Calculated properties

When a Ga atom (with a share of the trapped electrons; neighbours O at 1.87, 1.88 and 1.98 Å; nearest metal Ga at 2.54 Å; 2.83 Å from the defect) at interstitial H (charge -1; as a hydroxyl; nearest metals Ga at 2.4 Å, Ga at 2.6 Å, Zn at 2.7 Å, Ga at 2.8 Å and Ga at 2.8 Å) in amorphous GaZnO_x (Ga/Zn = 1/1) is calculated with LAK ΔSCF on r2SCAN geometries (remark: not checked against measurements; a learned potential made the glass; metals trap two of the electrons; without the cell's charged background, about 0.2 eV higher per unit of positive charge), the ΔBE(Ga 2p) relative to the Ga mean in the defect-free film is -0.58 eV.

We ran rev-vdW-DF2 on the band of the antisymmetric deformation of CH3 bonded to Al and Mo (the higher in wavenumber of 2 such; one mode per cell) at the reacting site after the step AlHMe2 → AlMe2* + H* on bare Mo(110) (1.1 nm² cell) (remark: such values missed their lab check in r2SCAN+rVV10; the product may have lower forms) and found that its ν̃_harm is 1375 1/cm.

We ran LAK on r2SCAN geometries on a Ga atom (bonded to 5 O; 3.94 Å from the defect) at interstitial H (charge -1; as a hydroxyl; nearest metals Zn at 2.5 Å, Zn at 2.5 Å, Zn at 3.3 Å, Zn at 3.4 Å and Zn at 3.6 Å) in amorphous Ga-Zn oxide (Ga:Zn = 1:5) (remark: such values missed their lab check; a learned potential made the glass; it may ionize in a larger cell; metals trap two of the electrons, and in HSE06 such forms are almost never as stable as charge +1) and found that its ⁷¹Ga quadrupole coupling C_Q (eQV_zz/h) is 8.7 MHz.

When Ga-doped cubic ZnS (F-43m) with 6.25% of the Zn sites substituted (1.6×10²¹ cm⁻³) (without spin-orbit coupling, periodic arrangement of neutral dopant atoms, undoped bulk r2SCAN cell dimensions) is calculated with LAK on r2SCAN geometries (remark: not checked against measurements), the ΔEV on doping (host-core aligned) is -0.024 eV, the VBM spectral weight is 98 %, the proportion of the VBM wavefunction residing on Ga is 0.5 % and the minority-spin VBM minus majority-spin VBM is 0.028 eV.

We ran a collision-limit estimate on PBE0-D3(BJ) on the gas-phase reaction WOF4(AsH3) → WOF4 + AsH3 (remark: not checked against measurements; at the collision or kT/h limit) and found that its maximum possible log10 k∞ at 200 °C, k∞ in s⁻¹ is 13.0.

We ran rev-vdW-DF2 on the band of the O-C stretch of CH3 bonded to O (the 2nd highest in wavenumber of 3 such; one mode per cell) at the reacting site before the step O-Hf(OMe)3* + H2O → O-Hf(OH)(OMe)2* + MeOH (earlier: Hf(OMe)4 monomer binds at O-H and loses OMe as MeOH) on (101)-oriented alpha-cristobalite SiO2 with 4.9 Q3 Si-OH surface sites per nm² (simulation cell of 1.6 nm²) and found that its mean bond distance of the stretching bonds is 1.422 Å.

When the reaction Ta((CH3)3CNH)(NH2)* + H* → Ta(NH2)* + (CH3)3CNH2* on ε-TaN(10-11) is calculated with non-spin-polarized r2SCAN+rVV10//rev-vdW-DF2 (remark: the same calculation in rev-vdW-DF2 missed its lab check; these minima needn't be the lowest), the forward Eb with the local minimum just ahead of the TS on the path as initial state is 2.094 eV and the reverse activation barrier from the local minimum immediately after the transition state is 0.348 eV.

We ran RPBE-D3//r2SCAN+rVV10 on ZnEt2 adsorbed on bare β-Si3N4(10-10) (coverage 0.76 per nm², reacted: split into ZnC2H5 (on N) and C2H5 (on Si), 1 Zn-C bond opened) (remark: not checked against measurements; other products may be lower) and found that its reactive adsorption energy E_ads vs. gas-phase adsorbate (more negative = stronger binding) is -4.65 eV.

When the reaction Ru(acac)2(CO)2* + H* → Ru(acac)(CO)2* + Hacac* on Ru(0001) (Hacac: acetylacetone (enol), acac: acetylacetonate) is calculated with harmonic transition-state theory on optB88-vdW//rev-vdW-DF2 (remark: the same calculation in rev-vdW-DF2 missed its lab check on barriers; a lower path, on which other bonds change too, may exist; an H atom lies under the surface at this top, so a lower path may exist; only an estimate, as no saddle converged), the log10 of the forward rate constant in site⁻¹ s⁻¹ at 200 °C and unit coverages is 2.5, the log10 of the forward rate constant in site⁻¹ s⁻¹ at 300 °C and unit coverages is 4.6 and the log10 of the forward rate constant in site⁻¹ s⁻¹ at 400 °C and unit coverages is 6.1.

We ran ωB97M-V//ωB97X-D3(BJ) on the gas-phase silylation Cu(dmap)2 + SiH2Cl2 → Cu(SiHCl2)(dmap) + Hdmap (Hdmap: 1-dimethylamino-2-propanol, dmap: 1-dimethylamino-2-propoxide) (remark: not checked against measurements) and found that its heat of reaction ΔH at 298 K is 89.6 kJ mol⁻¹, its reaction free energy ΔG at 100 °C and 1 bar is 75.3 kJ mol⁻¹, its reaction free energy ΔG at 200 °C and 1 bar is 71.9 kJ mol⁻¹, its reaction free energy ΔG at 300 °C and 1 bar is 68.6 kJ mol⁻¹ and its reaction free energy ΔG at 400 °C and 1 bar is 65.4 kJ mol⁻¹.

When a Zn atom (bonded to 4 O; 2.59 Å from the defect) at two interstitial H from a split H2 (charge 0; as one H on metal and a hydroxyl; the metals nearest to either H are Zn at 1.7 Å, Zn at 1.7 Å, Zn at 2.3 Å, Zn at 2.4 Å and Zn at 2.6 Å) in amorphous InZnO_x (In/Zn = 1/5) is calculated with LAK on r2SCAN geometries (remark: such values missed their lab check; a learned potential made the glass), the C_Q (e²qQ/h) of ⁶⁷Zn is 23.9 MHz.

We ran PBEsol on HSE06 geometries on a pair made of a tungsten-for-hafnium substitution and an aluminum-for-hafnium substitution in monoclinic HfO2 (charge -2, spin 3/2, about C1 symmetry, nucleus: W with 6 O at 2.02 to 2.23 Å, part of the defect and with the most spin) and found that its spin density integrated over the atom's Voronoi cell is 2.076 electrons.

We ran HSE06 on r2SCAN geometries on an O atom (bonded to 3 In and 1 Zn at 1.95 to 2.31 Å) in amorphous In-Zn oxide (In:Zn = 1:3) (defect-free, quenched sample 7) (remark: such values missed their lab check; a learned potential made the glass) and found that its electric quadrupole coupling constant C_Q of the O-17 nucleus is 2.55 MHz.

When a pair made of interstitial nitrogen and an iron-for-gallium substitution in wurtzite GaN (spin magnetic moments of 3 and 4 μB in charge states +1 and 0, respectively, metastable in charge state +1) is calculated with HISS (remark: may be a broken-symmetry spin state), the generalised configuration coordinate offset ΔQ between the +1 and 0 charge states is 1.53 amu^½ Å and the peak atomic displacement for the +1/0 charge-state pair is 0.09 Å.

When interstitial iodine diffusion in trigonal Al3Ni2 [P-3m1] (in its stable configuration I displaces Al and occupies its site, along [001], where diffusion is fastest, HI and H2 partial pressures of 1 bar each, dilute limit assumed, compound formation neglected) is calculated with r2SCAN + harmonic transition-state theory (remark: not checked against measurements; the lowest interstitial has a host atom off its site, which may take a high barrier to reach; in the undisturbed crystal it would dissolve less, bind to vacancies much more strongly and perhaps move faster; one saddle of the network is mostly a move of host atoms, with an assumed prefactor; reaching this path from the most stable site may cost more), the common logarithm of the permeability coefficient in atoms per metre per second at 100 °C is -65.0, the common logarithm of the permeability coefficient in atoms per metre per second at 400 °C is -28.6 and the common logarithm of the permeability coefficient in atoms per metre per second at 800 °C is -11.6.

When a Ga atom (bonded to 4 O; 3.81 Å from the defect) at interstitial H (charge -1; as H on metal; nearest metals Ga at 1.6 Å, Ga at 1.8 Å, Ga at 3.3 Å, Ga at 3.3 Å and Ga at 3.4 Å) in Ga2O3 in the amorphous phase is calculated with LAK on r2SCAN geometries (remark: such values missed their lab check; a learned potential made the glass; usually not the lowest form at this charge), the ⁷¹Ga quadrupole coupling C_Q (eQV_zz/h) is 13.5 MHz.

We ran r2SCAN+rVV10 on a short-circuited TiN(111)/Hf0.5Zr0.5O2(001)/TiN(111) capacitor with a polar Pca2_1 film and Ti-terminated electrodes (8 cation planes thick, ordered alloy, rock-salt TiN strained to fit the film, abrupt single-domain model, polarization counted from cubic fluorite, polarized from bottom to top, with one O vacancy between cation planes 2 and 3 from the bottom, on a site that is fourfold in the bulk, one per 79 Å², neutral cell, planes counted from the interface that the polarization points away from) (remark: not checked against measurements; the film became distorted at an interface) and found that its out-of-plane polar shift between the cation and anion sublattices at cation layer 2 is 0.25 Å, its out-of-plane polar shift between the cation and anion sublattices at cation layer 3 is 0.26 Å, its out-of-plane polar shift between the cation and anion sublattices at cation layer 4 is 0.26 Å, its out-of-plane polar shift between the cation and anion sublattices at cation layer 5 is 0.26 Å, its out-of-plane polar shift between the cation and anion sublattices at cation layer 6 is 0.26 Å and its out-of-plane polar shift between the cation and anion sublattices at cation layer 7 is 0.18 Å.

We ran r2SCAN+rVV10 + transition-state theory with a kT/h prefactor on near-interface V_O, amorphous HfO2 on 1L WSe2 (1.5 Å into the amorphous HfO2 from interface 2, total charge +1, reaction: H in the O vacancy → the vacancy + H on a nearby anion) (remark: one path at one site in one model; may include a change elsewhere in the stack; not checked against measurements) and found that its log10(k_forward [s⁻¹]), ZPE included, at 125 °C is -14.8, its log10(k_forward [s⁻¹]), ZPE included, at 400 °C is -3.2, its log10 of the reverse-reaction rate per second with zero-point vibrational energy correction, 125 °C is 9.0 and its log10 of the reverse-reaction rate per second with zero-point vibrational energy correction, 400 °C is 10.8.

When a Ga atom (bonded to 5 O; 3.33 Å from the defect) at an O vacancy (charge +2; the missing O was bonded to 1 In and 2 Ga; nearest metals Ga at 2.2 Å, Ga at 2.4 Å, Ga at 2.8 Å, Ga at 2.8 Å and In at 2.9 Å) in amorphous InGaO_x (In/Ga = 1/5) is calculated with DFT-r2SCAN (remark: such values missed their lab check; a learned potential made the glass), the ⁷¹Ga quadrupole coupling C_Q (eQV_zz/h) is -22.2 MHz and the asymmetry ηQ of the quadrupole coupling tensor is 0.84.

When the band of the Si-O stretch of O bonded to Ga and Si (one mode per cell) at the reacting site before the step O-Si(SiCl3)Cl2* + H2O → O-Si(SiCl3)Cl(OH)* + HCl (earlier: Si2Cl6 binds at O-H and loses Cl as HCl; SiCl3 = trichlorosilyl) on a-InGaZnO4 surface at a coverage of 6.9 OH/nm² (simulation cell of 1.2 nm²) is calculated with rev-vdW-DF2 (remark: not checked against measurements; one small patch, and a learned potential made the glass), the per-cell infrared absorption intensity for light polarized normal to the surface is 35 km/mol.

We ran DFT-HSE06 on Ag on Zn's site next to Cl on S's site in zinc-blende ZnS [F-43m] (in its lowest form at each charge) (remark: not checked against measurements) and found that its hydrostatic strain-induced shift in formation energy for charge state q = 0 at ΔV/V = -1.5% is 90 meV, its hydrostatic strain-induced shift in formation energy for charge state q = 0 at ΔV/V = +1.5% is -90 meV, its change in defect formation energy at -2% biaxial strain in the (001) plane, most favorable orientation, charge state 0 is 87 meV, its change in defect formation energy at +2% biaxial strain in the (001) plane, most favorable orientation, charge state 0 is -109 meV, its strain-induced shift in formation energy for the lowest-energy defect orientation, uniaxial stress along [110], -1% strain, q = 0 is 19 meV and its strain-induced shift in formation energy for the lowest-energy defect orientation, uniaxial stress along [110], +1% strain, q = 0 is -31 meV.

When the dissociation step *SiH2N(CH3)2 → *N(CH3)2 + *SiH2 on the (0001) facet of Ti5Si3 terminated by both Si and Ti is calculated with r2SCAN+rVV10//rev-vdW-DF2 (remark: the same calculation in rev-vdW-DF2 missed its lab check; run without spin, with rev-vdW-DF2's change with spin added; the program warned about an electronic state), the energy barrier for the surface reaction from the adsorbed initial state is 1.36 eV.

We ran ωB97M-V//ωB97X-D3(BJ) on the gas-phase oxygen transfer Ru(CH3)Cp(CO) + N2O → RuO(CH3)Cp(CO) + N2 (remark: this method missed its lab check on activation energies; spin-contaminated; a far lower saddle may exist) and found that its H(TS) − H(separated reactants) at 298 K on the singlet (S = 0) surface is 59.6 kJ mol⁻¹.

When Ga-vacancy defect near the interface of a pseudomorphically strained Al0.25Ga0.75N epilayer on GaN(0001) (1.0-Å depth in GaN relative to interface 1, (0001) (Ga-polar) GaN face adjoining Al0.25Ga0.75N, bonded to 4 N atoms) is calculated with HISS (remark: one site in one model; the defect moves or rebonds away from this site; a broken-symmetry spin state; the same calculation in HSE06 missed its lab check), the disproportionation energy U_eff for 2 D^q → D^(q+1) + D^(q−1), q = +2 is -1.15 eV and the disproportionation energy U_eff for 2 D^q → D^(q+1) + D^(q−1), q = +1 is 1.08 eV.

When AlI3(ads) → AlI2(ads) + I(ads) on Al/Cu-terminated η2-CuAl(001) in the b < c < a axis setting is calculated with harmonic transition-state theory on r2SCAN+rVV10//rev-vdW-DF2 (remark: the same calculation in rev-vdW-DF2 missed its lab check on barriers), the 200 °C forward rate constant, log10(k/s⁻¹) is 9.0, the 300 °C forward rate constant, log10(k/s⁻¹) is 9.7, the 400 °C forward rate constant, log10(k/s⁻¹) is 10.2, the log10 of the reverse rate coefficient in s⁻¹ per surface site at 300 °C, for unit coverages of the reacting species is 9.3 and the log10 of the reactive sticking probability at 300 °C is 0.0.

We ran transition-state theory on HSE06-D3(BJ)//r2SCAN+rVV10 on the etch step (*Si)CH3 + *Si-H → *Si-*Si + CH4(g) (CH4 leaving, with a neighbour's H; once the site has reacted with 2 H2) on 4H-SiC(000-1), with one H on each top C atom (0.98 nm² cell) (remark: r2SCAN+rVV10 missed its lab check on barriers; on the hexagonally stacked one of this polytype's two terraces) and found that its log₁₀[k(25 °C)/s⁻¹] for the barrier-crossing step is -9.4, its log₁₀[k(250 °C)/s⁻¹] for the barrier-crossing step is 0.7 and its log₁₀[k(600 °C)/s⁻¹] for the barrier-crossing step is 6.1.

When a pair made of the carbon interstitial and substitutional gold in c-Si (total magnetization (μB): 1 for q = 0, 0 for q = -1) is calculated with DD-r2SCAN (remark: the spin is unsure; the same atoms are lower as another defect; may be a broken-symmetry spin state; other motions may carry the capture; such barriers missed their lab check, and real ones can be far lower), the Marcus activation energy for hole capture by the defect in charge state -1 is 0.66 eV.

When an O atom (bonded to 2 In and 2 Zn; 2.68 Å from the defect) at an O vacancy (charge +2; the missing O was bonded to 2 In and 2 Zn; nearest metals In at 2.4 Å, In at 2.4 Å, Zn at 2.6 Å, Zn at 3.4 Å and Zn at 3.5 Å) in amorphous oxide with a metal composition of In:Ga:Zn = 2:1:3 is calculated with DFT-r2SCAN (remark: not checked against measurements; a learned potential made the glass; without the cell's charged background, about 0.2 eV higher per unit of positive charge; with the core hole its sign may differ), the initial-state O 1s core-level binding energy shift relative to the O average in the defect-free film is 0.60 eV and the initial-state contribution to the O 1s binding energy shift, referenced to the same atom with no defect present is 0.54 eV.

We ran r2SCAN+rVV10 on P_Se-substituted γ-InSe (R3m) at an P fraction of 3.12% on the Se site, 5.3×10²⁰ cm⁻³ (bulk layered crystal, periodic array of neutral dopants, site beside 3 In (in its layer's lower half, along z), at the undoped r2SCAN+rVV10 lattice, a competing form, moved to the site beside 3 In (in its layer's upper half, along z), site symmetry 3m) (remark: not checked against measurements) and found that its energy relative to the preferred configuration with 3m site symmetry is 0.01 eV, its average distance from P to its nearest neighbors is 2.514 Å and its displacement of the P atom from its ideal lattice site is 0.06 Å.

We ran r2SCAN+rVV10 on the reaction Si-CH3 + CH3OH → Si-OCH3 + CH4 of one molecule with one Si-CH3 bond in organosilicate glass (SiCOH) in porous form (methyl:Si = 2:3, cell formula Si27C18O45H54) (after reaction at one Si–C bond (1.84 Å) chosen for its low-lying transition state, where the attacked Si had 3 O and 1 C neighbors and the leaving C had 3 H and 1 Si, at 110°, 111° and 111° to the bond) (remark: the glass is a bond-switching model) and found that its distance between the attacked Si and the O of the molecule is 1.62 Å.

We ran r2SCAN+rVV10 on one S atom on free-standing monolayer h-BN with a four-atom hole (one B and its three neighbours) (at the transition state for passing through) (remark: bonds of the sheet break open) and found that its distance from the centre plane of the sheet is 0.00 Å, its AIM atomic charge q(S) is -1.33 e, its on-site magnetic moment of S within the PAW radius is 0.00 Bohr magnetons, its nearest-neighbor distance from guest S to sheet B is 1.76 Å, its greatest distance by which a membrane atom is displaced is 0.36 Å and its deformation energy E_def of the sheet is 1.79 eV.

We ran harmonic transition-state theory on rev-vdW-DF2 on the reaction Co(iPr-amd)2* → Co(CH3CH(CH2)NC(CH3)NCH(CH3)CH3)(iPr-amd)* + H* on Co/Si-terminated CoSi(100) precovered with 0.6 iPr-amd per nm² (1.56 nm² cell, iPr-amd: N,N'-diisopropylacetamidinate) (remark: this method missed its lab check on clean surfaces' barriers; the barrier may be far too high, as the path may not begin at the reactant's lowest pose; may be too fast, as any rise to the separated fragments isn't counted) and found that its log10 γ (reaction probability per gas-phase collision with the surface, no blocking by the layer, 300 °C) is 0.0.